DFT results

| Compound | Space group | Theory | a [Å] | c-axis lattice parameter [Å] | ρ_calc [g/cm3] | Average nearest-neighbor distance ⟨dNN⟩ [Å] | Shortest Si–neighbor distance in the first coordination shell [Å] | Maximum distance from Si to its first-shell neighbors [Å] |
|---|---|---|---|---|---|---|---|---|
| CoNi3Si4 | #146 | PBE | 6.360 | 7.727 | 6.393 | 2.352 | 2.320 | 2.793 |